Simulation summary

Within r2SCAN+U, RbNiPdF6 (space group C2) is found to have an average Bader volume of Rb of 26.8 Å^3, an average Bader volume of Ni of 9.0 Å^3, an average Bader volume of Pd of 12.6 Å^3 and an average Bader volume of F of 15.3 Å^3.

Within r2SCAN meta-GGA, CaMg3Sn2 intermetallic (space group C2/m) is found to have an average Bader volume of Ca of 17.2 Å^3, an average Bader volume of Mg of 8.7 Å^3 and an average Bader volume of Sn of 56.6 Å^3.

Within r2SCAN meta-GGA, Pd3Ga2S2 (space group R-3m) is found to have an average Bader volume of Pd of 16.8 Å^3, an average Bader volume of Ga of 15.3 Å^3 and an average Bader volume of S of 19.3 Å^3.

C7H16ClNO4 (space group P2_1) was studied in r2SCAN+rVV10, where its average Bader volume of C equals 6.8 Å^3, its average Bader volume of H equals 4.7 Å^3, its average Bader volume of O equals 16.1 Å^3, its average Bader volume of N equals 10.4 Å^3 and its average Bader volume of Cl equals 33.8 Å^3.

Within r2SCAN meta-GGA, SrCu4Ga2 (space group I4/mcm) is found to have an average Bader volume of Sr of 18.5 Å^3, an average Bader volume of Cu of 14.8 Å^3 and an average Bader volume of Ga of 17.8 Å^3.

C14H16O4Se (space group C2/c) was studied in r2SCAN+rVV10, where its average Bader volume of C equals 8.4 Å^3, its average Bader volume of H equals 6.3 Å^3, its average Bader volume of O equals 15.9 Å^3 and its average Bader volume of Se equals 16.8 Å^3.

Nb3Mo3AlSn intermetallic (space group R3) was studied in r2SCAN meta-GGA, where its average Bader volume of Nb equals 15.8 Å^3, its average Bader volume of Mo equals 18.6 Å^3, its average Bader volume of Al equals 12.1 Å^3 and its average Bader volume of Sn equals 19.7 Å^3.

Within r2SCAN+rVV10, the sodium yttrium bismuth telluride Na3YBi2Te6 (space group C2/m) is found to have an average Bader volume of Na of 10.3 Å^3, an average Bader volume of Y of 16.6 Å^3, an average Bader volume of Bi of 26.0 Å^3 and an average Bader volume of Te of 47.4 Å^3.

La5RhGa2 intermetallic (space group Pbam) was studied in r2SCAN meta-GGA, where its average Bader volume of La equals 26.9 Å^3, its average Bader volume of Rh equals 32.7 Å^3 and its average Bader volume of Ga equals 34.9 Å^3.

RaPb2Se3 (space group Immm) was studied in r2SCAN+rVV10, where its average Bader volume of Ra equals 31.0 Å^3, its average Bader volume of Pb equals 27.3 Å^3 and its average Bader volume of Se equals 36.2 Å^3.

Within r2SCAN meta-GGA, ordered BaZn2In1.5Ga0.5 (space group P-4m2) is found to have an average Bader volume of Ba of 27.6 Å^3, an average Bader volume of Zn of 21.2 Å^3, an average Bader volume of In of 27.6 Å^3 and an average Bader volume of Ga of 24.2 Å^3.

Within r2SCAN meta-GGA, the cerium thorium nitride CeTh2N4 (space group Pbam) is found to have an average Bader volume of Ce of 16.6 Å^3, an average Bader volume of Th of 19.2 Å^3 and an average Bader volume of N of 15.1 Å^3.